First-principles data

With optB88-vdW, we obtain for Ti2InN in R3m (remark: doubtful: it includes the strain energy of another functional's geometry) an E − E(P63/mmc) of 26.32 meV atom⁻¹.
Calculations on RhAl3 in Pm-3n with HSE06 (remark: doubtful: it includes the strain energy of another functional's geometry) yield an E − E(P63/mmc) of 65.95 meV atom⁻¹.
Calculations on MgO in Pm-3m with PBEsol yield an E − E(P63/mmc) of 673.4 meV atom⁻¹.
Calculations on Rh3Sn in Pm-3m with PBEsol yield an E − E(P63/mmc) of 23.85 meV atom⁻¹, a ν_H of 0.361, a v_L (polycrystal) of 5.230 km s⁻¹, a transverse wave speed c_T in a polycrystalline solid of 2.440 km s⁻¹ and a Debye temperature Θ_D from the average sound velocity of 332.5 K.